DFT results

WOCl3 (P42/mnm) by r2SCAN+rVV10 → calculated bandgap 0.4 eV